Simulation summary

We ran r2SCAN on HSE06 geometries on a Sc substitutional on Hf in HfZrO4 (Pc) (polar orthorhombic phase, Hf and Zr in alternate (001) planes, charge 0, spin 1/2, about C1 symmetry, nucleus: O with 2 Zr at 2.04 to 2.14 Å and 1 Hf at 2.15 Å, 2.77 Å from the atom with the most spin) (remark: a lower, rearranged state exists; in a test radical the isotropic part was over 25% off the all-electron value) and found that its isotropic ¹⁷O hyperfine coupling a is -5.68 MHz and its axial ¹⁷O hyperfine coupling b (A∥ = a + 2b) is -4.79 MHz.
We ran PBEsol on HSE06 geometries on a Mn substitutional on Hf in tetragonal HfSiO4 (I41/amd) (charge +1, spin 2, about Cs symmetry, nucleus: O with 1 Si at 1.65 Å, 1 Mn at 1.90 Å and 1 Hf at 2.38 Å, 1.9 Å from the atom with the most spin) (remark: the ground state is unsure) and found that its isotropic ¹⁷O hyperfine coupling a is 0.48 MHz, its axial ¹⁷O hyperfine coupling b (A∥ = a + 2b) is 2.15 MHz, its quadrupole coupling eQVzz/h of ¹⁷O is -4.65 MHz and its net spin on the atom (in its Voronoi cell) is 0.051 electrons.
We ran r2SCAN on HSE06 geometries on a Ta substitutional on Zr in monoclinic ZrO2 (charge 0, spin 1/2, about C1 symmetry, nucleus: O with 3 Zr at 2.17 to 2.25 Å and 1 Ta at 2.23 Å, 2.23 Å from the atom with the most spin) (remark: in a test radical the isotropic part was over 25% off the all-electron value) and found that its isotropic ¹⁷O hyperfine coupling a is 0.13 MHz and its axial ¹⁷O hyperfine coupling b (A∥ = a + 2b) is -1.58 MHz.
When Si on Hf's site next to Ti on Hf's site in monoclinic HfO2 (P21/c) (charge +1, spin 1/2, about C1 symmetry, nucleus: O with 1 Si at 1.77 Å and 2 Hf at 2.35 to 2.50 Å, with the most spin) is calculated with PBEsol on HSE06 geometries (remark: a lower, rearranged state exists), the isotropic ¹⁷O hyperfine coupling a is -39.6 MHz, the axial ¹⁷O hyperfine coupling b (A∥ = a + 2b) is -67.5 MHz, the quadrupole coupling eQVzz/h of ¹⁷O is 6.76 MHz and the net spin on the atom (in its Voronoi cell) is 0.433 electrons.
When an Ag substitutional on Ti in rutile TiO2 (P42/mnm) (charge -2, spin 1/2, about C2h symmetry, nucleus: O with 2 Ti at 1.81 to 1.85 Å and 1 Ag at 2.30 Å, 2.3 Å from the atom with the most spin, mean of 2 alike) is calculated with r2SCAN on HSE06 geometries (remark: in a test radical the isotropic part was over 25% off the all-electron value), the isotropic ¹⁷O hyperfine coupling a is -4.81 MHz and the axial ¹⁷O hyperfine coupling b (A∥ = a + 2b) is -4.77 MHz.
We ran r2SCAN on HSE06 geometries on N on O's site next to a vacancy of Al in θ-Al2O3 (C2/m) (charge 0, spin 1, on the Al site with 4 O at a mean 1.77 Å and the O site with 3 Al at a mean 1.83 Å, about Cs symmetry, nucleus: O with 3 Al at 1.76 to 1.89 Å, 2.35 Å from the atom with the most spin, mean of 2 alike) (remark: in a test radical the isotropic part was over 25% off the all-electron value) and found that its isotropic ¹⁷O hyperfine coupling a is -13.7 MHz and its axial ¹⁷O hyperfine coupling b (A∥ = a + 2b) is -5.13 MHz.
When Ag on Zn's site next to Al on Zn's site in wurtzite ZnO (P63mc) (charge +1, spin 1/2, about C1 symmetry, nucleus: O with 3 Zn at 1.95 to 1.97 Å and 1 Ag at 2.10 Å, 2.1 Å from the atom with the most spin) is calculated with r2SCAN on HSE06 geometries (remark: in a test radical the isotropic part was over 25% off the all-electron value), the isotropic ¹⁷O hyperfine coupling a is -25.8 MHz and the axial ¹⁷O hyperfine coupling b (A∥ = a + 2b) is -23.5 MHz.
When Al on Si's site next to interstitial K in α-quartz SiO2 (P3221) (charge +1, spin 1/2, about C1 symmetry, nucleus: O with 2 Si at 1.61 to 1.63 Å, 4.84 Å from the atom with the most spin) is calculated with DD-PBE0 on HSE06 geometries (remark: HSE06, which gave the structure, may spread the hole too far), the isotropic ¹⁷O hyperfine coupling a is -5.13 MHz, the axial ¹⁷O hyperfine coupling b (A∥ = a + 2b) is -1.58 MHz, the quadrupole coupling eQVzz/h of ¹⁷O is -5.54 MHz and the net spin on the atom (in its Voronoi cell) is 0.008 electrons.
When a C substitutional on O adjacent to a Si substitutional on Ga in beta-Ga2O3 (C2/m) (charge 0, spin 1/2, on the Ga site with 4 O at a mean 1.84 Å and the O site with 3 Ga at a mean 1.87 Å, about C1 symmetry, nucleus: O with 1 Si at 1.67 Å and 2 Ga at 2.01 to 2.06 Å, 2.8 Å from the atom with the most spin) is calculated with r2SCAN on HSE06 geometries (remark: in a test radical the isotropic part was over 25% off the all-electron value), the isotropic ¹⁷O hyperfine coupling a is -10.0 MHz and the axial ¹⁷O hyperfine coupling b (A∥ = a + 2b) is -4.21 MHz.
We ran r2SCAN on HSE06 geometries on Ga on Mg's site next to Sc on Mg's site in MgO (Fm-3m) (charge -1, spin 1/2, about C2v symmetry, nucleus: O with 5 Mg at 2.07 to 2.12 Å and 1 Sc at 2.32 Å, 2.32 Å from the atom with the most spin, mean of 2 alike) (remark: in a test radical the isotropic part was over 25% off the all-electron value) and found that its isotropic ¹⁷O hyperfine coupling a is -0.12 MHz and its axial ¹⁷O hyperfine coupling b (A∥ = a + 2b) is -0.75 MHz.
When a Ge substitutional on Y adjacent to a Ge substitutional on Y in cubic Y2O3 (Ia-3) (charge +1, spin 1/2, on the Y site with 6 O at a mean 2.28 Å and the Y site with 6 O at a mean 2.28 Å, about C1 symmetry, nucleus: O with 1 Ge at 1.82 Å and 2 Y at 2.26 to 2.32 Å, 1.82 Å from the atom with the most spin) is calculated with hybrid DFT (HSE06) (remark: this charge is never the stable one), the isotropic ¹⁷O hyperfine coupling a is -47.6 MHz, the axial ¹⁷O hyperfine coupling b (A∥ = a + 2b) is -15.2 MHz, the quadrupole coupling eQVzz/h of ¹⁷O is -5.42 MHz, the field-gradient asymmetry η is 0.33, the net spin on the atom (in its Voronoi cell) is 0.092 electrons and the net s spin on the atom (in its PAW sphere) is 0.006 electrons.
We ran DD-PBE0 on HSE06 geometries on a Hf substitutional on Ge adjacent to a Hf substitutional on Ge in hexagonal GeO2 (charge +1, spin 1/2, about C1 symmetry, nucleus: O with 1 Ge at 1.74 Å and 1 Hf at 1.94 Å, 2.54 Å from the atom with the most spin) (remark: a lower, rearranged state exists) and found that its isotropic ¹⁷O hyperfine coupling a is -22.0 MHz, its axial ¹⁷O hyperfine coupling b (A∥ = a + 2b) is -13.6 MHz, its quadrupole coupling eQVzz/h of ¹⁷O is -4.77 MHz and its net spin on the atom (in its Voronoi cell) is 0.074 electrons.
When a Sb substitutional on La in hexagonal La2O3 (charge +1, spin 1/2, about C3v symmetry, nucleus: O with 5 La at 2.44 to 2.82 Å, 3.21 Å from the atom with the most spin, mean of 3 alike) is calculated with hybrid DFT (HSE06) (remark: this charge is never the stable one), the isotropic ¹⁷O hyperfine coupling a is -7.73 MHz, the axial ¹⁷O hyperfine coupling b (A∥ = a + 2b) is -3.94 MHz, the quadrupole coupling eQVzz/h of ¹⁷O is 0.92 MHz, the field-gradient asymmetry η is 0.04, the net spin on the atom (in its Voronoi cell) is 0.029 electrons and the net s spin on the atom (in its PAW sphere) is 0.001 electrons.
We ran hybrid DFT (HSE06) on an Al substitutional on Ti adjacent to an O-site vacancy in tetragonal SrTiO3 (I4/mcm) (charge +2, spin 1/2, on the O site with 4 Sr and 2 Ti at a mean 2.49 Å, about C1 symmetry, nucleus: O with 2 Ti at 1.93 to 2.00 Å and 3 Sr at 2.60 to 2.81 Å, 2.89 Å from the atom with the most spin, mean of 2 alike) (remark: some of the distortion may be the host's own) and found that its isotropic ¹⁷O hyperfine coupling a is -4.72 MHz, its axial ¹⁷O hyperfine coupling b (A∥ = a + 2b) is -3.92 MHz, its quadrupole coupling eQVzz/h of ¹⁷O is -1.36 MHz, its field-gradient asymmetry η is 0.62, its net spin on the atom (in its Voronoi cell) is 0.022 electrons and its net s spin on the atom (in its PAW sphere) is 0.001 electrons.